Simulation summary

Hf(MeCp)2Me(OMe) adsorbed on α-cristobalite SiO2(101) with 2.4 OSiMe3 and 2.4 OH per nm², coverage 0.61 per nm², intact / ωB97M-V//r2SCAN+rVV10 (remark: not checked against measurements; one of several forms of this termination) / adsorption energy, defined as E(adsorbate/surface) − E(surface) − E(free adsorbate): -0.90 eV
cyclic CH2CH2CH2CH2CHCH adsorbed on the Si-terminated TiSi(210) surface (lattice parameters b < c < a) / optB88-vdW//rev-vdW-DF2 (remark: the same calculation in rev-vdW-DF2 missed its lab check) / energy of adsorption (negative = exothermic): -0.90 eV / E_form using CH4 gas and H2 gas as references: 4.31 eV